DFT (r2SCAN) predicts that Mn2Pd5Pt5 (space group C2/m) has a mean atoms-in-molecules (AIM) basin volume for Mn of 9.9 Å3, a mean atoms-in-molecules (AIM) basin volume for Pd of 14.7 Å3 and a mean atoms-in-molecules (AIM) basin volume for Pt of 17.2 Å3.
DFT (r2SCAN) gives Sr2Ca(BO3)2 (space group C2/m) a mean atoms-in-molecules (AIM) basin volume for Sr of 16.5 Å3, a mean atoms-in-molecules (AIM) basin volume for Ca of 11.1 Å3, a mean atoms-in-molecules (AIM) basin volume for B of 1.6 Å3 and a mean atoms-in-molecules (AIM) basin volume for O of 15.1 Å3.